Simulation summary

Task: estimate the PBEsol (partly with r²SCAN force constants) + T-matrix and Boltzmann transport result for Fe_Si in β-Si3N4 in P63/m, hexagonal (charge state -1, 5 unpaired electrons, free-carrier scattering neglected, defect concentration 1 × 10²⁰ cm⁻³, directionally averaged) (remark: the same calculation in r2SCAN missed its lab check on dopants that give free carriers; the defect's scattering is probably a little low; leaves out scattering by the defect's spin or reorientation; this method makes the pure crystal's conductivity far too high).
Answer: κL at 200 K 112 W m-1 K-1, κL at 400 K 61.1 W m-1 K-1 and κL at 600 K 43.2 W m-1 K-1

Task: estimate the r²SCAN+rVV10//rev-vdW-DF2 result for CHC adsorbed on Ru/Si-terminated CsCl-type RuSi(110) (simulation cell of 0.97 nm² in the surface plane) (remark: not checked against measurements; lies above a mixture of thinner and denser layers in rev-vdW-DF2).
Answer: adsorbate formation energy averaged over the layer, 8.2 nm⁻², with chemical potentials set by CH4(g) and H2(g) 4.17 eV

Q: What does B2GP-PLYP-D3(BJ)//ωB97X-D3(BJ) give for the gas-phase dissociative electron attachment e⁻ + iPr-amd → (CH3)2CHNCNCH(CH3)2⁻ + CH3 (parent molecule: the neutral radical of the N,N'-diisopropylacetamidinato ligand) (remark: not checked against measurements)?
A: The thermochemical threshold Eth(0 K) is 1.31 eV.

Q: What does r²SCAN-D4//ωB97X-D3(BJ) give for the gas-phase reaction Ru(C2H5)Cp(CO)2 + Si(OH)(OSiH3)3 → RuCp(OH)(CO)2 + Si(OSiH3)3(CH2CH3) (second reactant: a molecular model of a lone silanol; surface modeled: silica) (remark: not checked against measurements)?
A: The molar reaction enthalpy ΔrH at T = 298 K is 127.9 kJ/mol.

Task: estimate the ωB97M-V//ωB97X-D3(BJ) result for gas-phase In⁻ loss from In(NCO)⁻ with NCO as the neutral fragment (remark: not checked against measurements; an atom's spin-orbit lowering may be too small).
Answer: 0 K dissociation energy 4.51 eV

Q: What does RPBE on PBEsol geometries give for gallium replacing molybdenum at the pure edge (1/2)⟨111⟩ dislocation in Mo in Im-3m, cubic (slip vector 1/2⟨111⟩ on (110), line sense along ⟨112⟩, one defect per 7.7 Å of dislocation length) (remark: the same calculation in r2SCAN missed its lab check in other metals)?
A: The dislocation binding energy Eb (Eb > 0 means attraction) is 0.67 eV.

Task: estimate the r²SCAN+rVV10 result for Lu:Hf0.5Zr0.5O2 in the antipolar Pbca phase, 6.25 cation% Lu, with compensating V_O on 1.56% of O sites (zero external stress, random alloy modelled by one Hf15Zr15Lu2O63 SQS).
Answer: V/N_cation 33.53 Å^3

Task: estimate the transition-state theory on HSE06-D3(BJ)//r²SCAN+rVV10 result for the reaction O-H* + BuCCH → O-(BuCCH·H)* (BuCCH = 1-hexyne) on SiOCH, modeled as methylated amorphous SiO2 with 2.8 Si-CH3 and 1.4 OH per nm² (1.45 nm² supercell, gas pressure 10 Pa) (remark: r2SCAN+rVV10 missed its lab check on sticking probabilities; one patch of a glass that a learned potential made; the slab may have a lower form).
Answer: log10 of the net rate per site in s⁻¹ at 150 °C, for this reaction in the absence of competing ones -16.3, log10 of the net rate per site in s⁻¹ at 250 °C, for this reaction in the absence of competing ones -13.4, log10 of the net rate per site in s⁻¹ at 350 °C, for this reaction in the absence of competing ones -11.4 and log10 of the net rate per site in s⁻¹ at 450 °C, for this reaction in the absence of competing ones -10.0

Q: What does ωB97M-V//ωB97X-D3(BJ) give for the product complex of the gas-phase reaction Hf(CH3)2Cp2 + SiH(OSiH3)3 → HfH(CH3)Cp2 + Si(CH3)(OSiH3)3 (singlet; second reactant: a molecular model of a hydride; surface modeled: silica) (remark: not checked against measurements)?
A: The H − H(separated reactants) at 298 K is -66.2 kJ/mol.

Q: What does rev-vdW-DF2 give for substitutional O on the Se site in freestanding 2H-MoSe2 monolayer (remark: not checked against measurements)?
A: The ΔHf(q = 0) vs O2 gas and solid Se is -1.64 eV.

Task: estimate the DFT-r2SCAN result for the tetragonal polymorph of ZrO2 (P42/nmc) (in-plane lattice fixed to the polar phase's (101) plane at -1% biaxial strain, most stable orientation of this phase) (remark: not checked against measurements).
Answer: mean high-frequency relative permittivity 5.07

Q: What does rev-vdW-DF2 give for the reaction Al(CH3CH(CH2)CH3)2(iPr-amd)* → Al(CH3CH(CH2)CH3)2* + iPr-amd* on Al/Ni-terminated NiAl(110) (iPr-amd: N,N'-diisopropylacetamidinate) (remark: this method missed its lab check; a much lower path may exist; only an estimate, as no saddle converged)?
A: The barrier height from the adsorbed reactant to the transition state is 1.47 eV and the apparent activation barrier, referenced to the gas-phase reactant is 0.36 eV.

Q: What does DFT-PBEsol give for hexagonal ReB2 (remark: not checked against measurements)?
A: The aa component of the squared intraband plasma frequency, (ħω_p,aa)² is 20.8 eV² and the squared Drude plasma frequency (ħω_p)² along c is 71.3 eV².

Task: estimate the rev-vdW-DF2//r²SCAN+rVV10 result for the ligand transfer F* + SiCl4 → Cl* + SiFCl3, which hands Cl to the added Al atom (originally bonded to 5 F; already with 2 Cl in place of as many F) on α-AlF3(01-12) with one added AlF3 unit (1.92 nm² cell) (remark: not checked against measurements; other bonds change too; the product has a lower form).
Answer: reaction energy ΔE = E(separated products) − E(separated reactants) 0.52 eV and E_des of the gaseous product 1.06 eV

Q: What does PBE0-D3(BJ)//ωB97X-D3(BJ) give for the gas-phase dissociative ionization e⁻ + CrH2 → CrH + H⁺ + 2 e⁻ (remark: not checked against measurements)?
A: The thermochemical threshold Eth(0 K) is 15.59 eV.

Task: estimate the a collision-limit estimate on r²SCAN-D4//PBE0-D3(BJ) result for the gas-phase reaction AlMe2(OiPr) → AlMe(OiPr) + Me (remark: not checked against measurements).
Answer: upper-bound log10 k(p→∞) at 200 °C, with k in s⁻¹ -17.2, upper-bound log10 k(p→∞) at 300 °C, with k in s⁻¹ -11.0 and upper-bound log10 k(p→∞) at 400 °C, with k in s⁻¹ -6.7